First-principles data

At the HSE06 ΔSCF on r²SCAN+rVV10 geometries level, a C atom (in C5HF6O2; bonded to O and 2 C, and to O of the surface) of reacted hexafluoroacetylacetone (enol) (split into C5HF6O2 (on Ga and O) and H (on O)) on clean (010) surface of β-Ga2O3 (θ = 0.73 nm⁻²) (remark: not checked against measurements; the surface is metastable, as it has a lower form; other products may be lower) shows a core-level C 1s binding-energy shift (relative to C bonded to O and 2 C in gaseous Hhfac, 1.23, 1.43 and 1.54 Å from its heavy neighbours) of -0.35 eV. At the r²SCAN+rVV10 level, H2O adsorbed on a full inhibitor layer of 1,2,4-triazole (bound by triazole + OH* → C2H2N3* + H2O; 3.4 per nm²) on amorphous SiO2 surface with an OH density of 4.1 nm⁻² (cell footprint 1.45 nm²) (remark: this method missed its lab check on layers' densities and losses; one patch of a glass that a learned potential made; the slab has a lower form) shows a molecular adsorption energy (negative if bound) of -0.69 eV. According to PBEsol, the band of the umbrella of SiH3 bonded to O (one mode per cell) at the reacting site after the step O-H* + SiH3(NSi2H6) → O-SiH3* + disilazane on (0001)-oriented α-Al2O3 with a hydroxylated surface (15.3 bridging OH sites/nm²) (cell covering 1.4 square nanometres) (remark: such values missed their lab check in r2SCAN+rVV10; the product may have lower forms) has a harmonic wavenumber of 991 cm-1. At the detailed balance with unit sticking on r²SCAN+rVV10//rev-vdW-DF2 level, chd adsorbed on Ru/Si-terminated CsCl-type RuSi(110) (chd: 1,3-cyclohexadiene) (remark: the same calculation in rev-vdW-DF2 missed its lab check on binding energies) shows a log10 of the desorption rate constant in s⁻¹ (200 °C) of 1.2, a log10 of the desorption rate constant in s⁻¹ (300 °C) of 4.1 and a log10 of the desorption rate constant in s⁻¹ (400 °C) of 6.1. At the r²SCAN+rVV10 on r²SCAN geometries level, an extra copper atom in phosphosilicate glass with a 1:8 P-to-Si ratio (charge: +1, configurational average over supercells) (remark: not checked against measurements; the glass is a bond-switching model) shows a barrier to migrate 10 Å from its lowest site of 1.06 eV. At the r²SCAN+rVV10 level, a ferroelectric o-phase (Pca21) Hf0.5Zr0.5O2 (001) layer between two grounded W (110) contacts (8 cation planes thick, ordered alloy, bcc W strained to fit the film, abrupt single-domain model, polarization counted from cubic fluorite, with 1/2 F added for each outermost cation at its top interface, polarized toward the top interface, at the interface that the polarization points away from) (remark: not checked against measurements) shows an areal density of contacts from the film's Hf to the electrode's W of 15.1 per nm², a shortest length of contacts from the film's Hf to the electrode's W of 2.95 Å and a mean length of contacts from the film's Hf to the electrode's W of 3.52 Å. According to r²SCAN+rVV10, the reaction ZrCl4 → ZrCl3* + Cl* (dissociative adsorption) on monoclinic-phase HfO2(-111) with no adsorbates (cell cross-section 1.31 nm² parallel to the surface) (remark: not checked against measurements) has an adsorption energy before reaction (negative if bound) of -3.48 eV and a reaction energy (from the separated reactants to the product) of -3.19 eV. At the r²SCAN ΔSCF on r²SCAN+rVV10 geometries level, a surface Ir atom (bonded to 9 Ir, and to 2 C of the adsorbate; 0.2 Å above the adsorbate-free surface's top heavy atom) beside intact adsorbed CpH on clean (111) surface of iridium (θ = 0.98 nm⁻²) (remark: its lab check passed, but had no case like this) shows a core-level Ir 4f7/2 binding energy (from the Fermi level, calibrated to one measured line) of 60.62 eV, a core-level Ir 4f7/2 binding-energy shift (relative to the substrate's own line) of -0.18 eV, an initial-state part of the Ir 4f7/2 shift (relative to the substrate's own line) of -0.37 eV and a final-state (screening) part of the Ir 4f7/2 shift (relative to the substrate's own line) of 0.19 eV. According to r²SCAN, a Zn atom (bonded to 5 O; 3.17 Å from the defect) at an O vacancy (charge +2; the missing O was bonded to 1 In, 1 Ga and 2 Zn; nearest metals In at 2.4 Å, Zn at 2.4 Å, Ga at 2.6 Å, Zn at 3.0 Å and Zn at 3.2 Å) in InGaZnO4 (amorphous, quench rate = 270 K/ps) (remark: not checked against measurements; a learned potential made the glass; without the cell's charged background, about 0.2 eV higher per unit of positive charge; with the core hole its sign may differ) has an initial-state Zn 1s binding-energy shift (relative to its element's mean in the defect-free film) of -0.37 eV and an initial-state Zn 1s binding-energy shift (relative to the same atom without the defect) of -0.05 eV. According to rev-vdW-DF2, a 3-layer stack of H-MoTe2 in AbA BcB CaC stacking (site letters run upward through the stack, cations lowercase and anions uppercase) (remark: not checked against measurements) has a mean electrostatic potential at layer 2's atoms minus layer 1's (from the bottom) of -47.8 mV and a mean electrostatic potential at layer 3's atoms minus layer 2's (from the bottom) of -65.9 mV. According to a collision-limit estimate on CCSD(T)//PBE0-D3(BJ), the gas-phase reaction SnF(OH)3 → SnF(OH)2 + OH (remark: not checked against measurements) has a log10 of an upper bound on the high-pressure rate constant in s⁻¹ (200 °C) of -23.5, a log10 of an upper bound on the high-pressure rate constant in s⁻¹ (300 °C) of -16.4 and a log10 of an upper bound on the high-pressure rate constant in s⁻¹ (400 °C) of -11.3. At the RPBE level, the Σ13 (510)[001] symmetric tilt grain boundary in bcc Mo (remark: not checked against measurements) shows a work of separation of 4.21 J/m². At the r²SCAN+rVV10 on r²SCAN geometries level, an extra Ru atom in amorphous ZrO2 (charge 0, mean over cells' lowest sites) (remark: not checked against measurements; a learned potential made the glass) shows a solution energy (against bulk Ru) of 2.82 eV and a solution energy (against a free Ru atom) of -3.85 eV. According to HSE06 ΔSCF, an In atom (bonded to 4 O at 2.06 to 2.31 Å and 1 N at 2.13 Å; bonded to the added N; 2.4 Å into the amorphous In2O3 from the interface) at an O vacancy with added NH (charge +2; 1.3 Å into the amorphous In2O3 from the interface) in a stack of amorphous HfO2/amorphous In2O3 heterostructure (remark: atoms' shifts narrowly missed their lab check; one small model of the interface; includes a wider rearrangement of the stack) has a core-level In 3d binding-energy shift (relative to the same atom without the defect) of 0.22 eV. According to r²SCAN, nitrogen-doped polar orthorhombic ZrO2 (space group Pca2_1), N on 3.12% of anion sites, compensating V_O on 1.56% of O sites (monodomain (111) film under -2% biaxial epitaxial strain, Zr32O61N2 cell, long axis along 1, polarization (relative to fluorite) along 3) (remark: not checked against measurements) has an elastic constant C44 of 82 GPa, an elastic constant C55 of 82 GPa and an elastic constant C66 of 117 GPa. According to RPBE//rev-vdW-DF2, the reaction Ru(dmbd)(CO)3* → Ru(dmbd)(CO)2* + CO* on Ru(0001) (dmbd: 2,3-dimethylbutadiene) (remark: the top lies below the separated reactants or products) has an energy of the transition state relative to the gas-phase reactant of -0.95 eV. At the optB88-vdW//r²SCAN+rVV10 level, the reaction O-H* + Ru(tmm)(CO)3 → O-Ru(CO)3(tmm·H)* (Ru(tmm)(CO)3 = tricarbonyl(trimethylenemethane)ruthenium) at a full inhibitor layer of butanethiol (bound by BuSH + OH* → C4H9S* + H2O; 2.7 per nm²) on amorphous TiO2 with 4.1 OH per nm² (1.46 nm² cell) (remark: not checked against measurements; a surface atom is drawn up, over an unknown barrier; one patch of a glass that a learned potential made) shows a reaction energy (from the separated reactants to the adsorbed products) of -0.54 eV. At the PBE0-D3(BJ)//ωB97X-D3(BJ) level, the gas-phase dissociation SiBr3I → SiBr3 + I (remark: not checked against measurements) shows a bond dissociation energy at 0 K of 2.92 eV. At the scalar-relativistic ωB97M-V level, the isolated neutral Cu–Rb diatomic system (lowest state found, E(AB) − E(A) − E(B)) (remark: not checked against measurements) shows an interaction energy (1.2 Å apart) of 45.56 eV, an interaction energy (1.3 Å apart) of 29.33 eV, an interaction energy (1.4 Å apart) of 18.86 eV, an interaction energy (1.5 Å apart) of 12.08 eV, an interaction energy (1.6 Å apart) of 7.698 eV and an interaction energy (1.8 Å apart) of 2.945 eV. According to r²SCAN, NiAl in Pm-3m (in shear on (112) along [-1-11], other stresses relaxed) (remark: not checked against measurements) has an engineering shear strain at the peak stress of 38.5 %. At the r²SCAN+rVV10 level, (cyclopentadienyl)trimethoxohafnium adsorbed on monoclinic ZrO2(-111), hydroxylated (4.5 bridging OH per nm²) (cell footprint 1.33 nm²) (remark: includes a rearrangement of the surface) shows a shortest distance from the molecule's O to the surface's Zr of 2.21 Å, a shortest distance from the molecule's Hf to the surface's O of 2.19 Å, a shortest distance from the molecule's O to the surface's H of 1.53 Å, an elongation of the molecule's most stretched Hf-O bond on adsorption of 9 % and a net Bader charge of the adsorbed molecule of 0.01 e. At the scalar-relativistic MP2 level, an isolated pair of neutral Kr and Tc atoms (lowest electronic state found, classical scattering by the repulsive part of the potential, by centre-of-mass energy) (remark: not checked against measurements; less sure, as one determinant describes the pair poorly) shows a momentum-transfer cross section (at 100 eV) of 4.76 Å², a momentum-transfer cross section (at 300 eV) of 3.01 Å², a momentum-transfer cross section (at 1000 eV) of 1.63 Å² and a momentum-transfer cross section (at 3000 eV) of 0.849 Å². At the HISS level, H_i in a-In-Ga-O (In:Ga = 2:1) (averaged over sites) (remark: a learned potential made the glass; not checked against measurements; only 12 of 32 sites gave a value; in r2SCAN it would probably ionise first at some sites; a larger cell would probably lower r2SCAN's barrier at most sites) shows a lowest single-hop barrier (charge -1, from H on metal to a hydroxyl) of 1.49 eV. At the r²SCAN on r²SCAN+rVV10 geometries level, a Hf atom (in AlCl2H5HfN3; bonded to 3 N, and to 4 N of the surface) of the adsorbed product of the step Hf-N-H* + AlCl3 → Hf-N-AlCl2* + HCl (earlier: HfCl4 binds at N-H and loses Cl as HCl, then NH3 replaces the grafted group's Cl with NH2, releasing HCl (three times)) on β-Si3N4(0001) surface with 6.0 NH2 and 6.0 NH groups per nm² (θ = 0.67 nm⁻²) (remark: the product may have lower forms) shows a Bader charge of Hf (ground state) of 2.47 e, a Bader charge of Hf (with the core hole, counting its charge) of 2.50 e and an adsorbate's gain of Bader electrons with the core hole (which overstates the charge transfer) of 0.45. At the ωB97M-V/C-PCM//B3LYP-D4 level, aqueous-phase rupture of the Si–O linkage by H2O, facilitated by H3PO4, in zirconium silicate modeled as the cluster Si(OH)3-OZr(OH)3 (microsolvated by 3 extra waters, 1 mol/L etchant, associative route) (remark: this method missed its lab check; includes the metal's uptake of water; the metal may hold too few waters; forms with a further bridge, which can be much lower, were left out) shows a Gibbs energy of the reactant complex relative to the separated reactants (25 °C) of -84.4 kJ/mol, a Gibbs energy of the first transition state relative to the separated reactants (Si-O forms, 25 °C) of 1.1 kJ/mol, a Gibbs energy of the first intermediate relative to the separated reactants (adduct, 25 °C) of -7.2 kJ/mol, a Gibbs energy of the second intermediate relative to the separated reactants (adduct, 25 °C) of -3.3 kJ/mol, a Gibbs energy of the third transition state relative to the separated reactants (Si-O breaks, 25 °C) of 12.3 kJ/mol and a Gibbs energy of the product complex relative to the separated reactants (25 °C) of -74.6 kJ/mol. At the optB86b-vdW on r²SCAN geometries level, the Li_{Ti} defect in titanium trialuminide (TiAl3) in I4/mmm (chemical potentials bounded by the elemental phases or spontaneous vacancy formation, competing compounds not considered) (remark: not checked against measurements) shows a solution energy (Ti-rich, Li from bulk Li) of 1.49 eV and a solution energy (Al-rich, Li from bulk Li) of -0.12 eV. At the B2GP-PLYP-D3(BJ)//ωB97X-D3(BJ) level, the FeI(CO)⁻ + CO channel of dissociative attachment to FeI(CO)2 in the gas phase (remark: not checked against measurements) shows a thermochemical threshold energy at 0 K of -0.48 eV. At the r²SCAN level, an In atom (bonded to 5 O at 2.03 to 2.19 Å) in amorphous In-Ga-Zn-O (In:Ga:Zn = 10:1:1) (defect-free, melt-quenched sample 2) (remark: such values missed their lab check, which had only other elements; a learned potential made the glass) shows a quadrupole coupling C_Q of ¹¹⁵In of 371 MHz and a field-gradient asymmetry η of 0.69. According to PBEsol, ZrO2 in the antipolar Pbca structure with a cation-site Ce doping level of 6.25% (epitaxial constraint: polar phase (111), biaxial strain 0%, orientation of lowest energy for this phase, 1 SQS, Zr30Ce2O64) (remark: not checked against measurements) has a shortest edge of the pseudocubic cell of 5.063 Å, a middle edge of the pseudocubic cell of 5.095 Å and a longest edge of the pseudocubic cell of 5.265 Å. At the B3LYP-D4/C-PCM with no outer waters level, [LaF3(OH)(H2O)3]− in water (distorted capped trigonal prismatic, singlet) shows a highest harmonic wavenumber of 3832 cm-1. According to r²SCAN-D4/SMD//B3LYP-D4, the reaction in which peracetic acid oxidizes the Ge–Si bond of the SiGe model cluster GeF3–SiH3 in water (1 M etchant, +3 explicit H2O, multi-step oxidation) (remark: this method missed its lab check) has a Gibbs energy of the reactant complex relative to the separated reactants (25 °C) of 16.4 kJ/mol, a Gibbs energy of the first transition state relative to the separated reactants (Si-O forms, Ge-Si breaks and H transfer, 25 °C) of 30.2 kJ/mol, a Gibbs energy of the intermediate relative to the separated reactants (with the bond broken and nothing in its place, 25 °C) of -49.5 kJ/mol, a Gibbs energy of the second transition state relative to the separated reactants (2 Ge-O bonds form, O-O breaks and 2 H transfers, 25 °C) of -26.1 kJ/mol and a Gibbs energy of the product complex relative to the separated reactants (25 °C) of -457.0 kJ/mol. At the harmonic transition-state theory on optB88-vdW//rev-vdW-DF2 level, the reaction SiBr3Cl* → SiBr3* + Cl* on Si-terminated tetragonal MoSi2(112) (remark: the same calculation in rev-vdW-DF2 missed its lab check on barriers) shows a log10 of the forward rate constant in s⁻¹ (200 °C) of 7.2, a log10 of the forward rate constant in s⁻¹ (300 °C) of 8.3, a log10 of the forward rate constant in s⁻¹ (400 °C) of 9.1, a log10 of the backward rate constant in s⁻¹ (300 °C, per site at unit coverages) of -5.4 and a log10 of the reaction probability per collision from the gas (300 °C) of -3.5.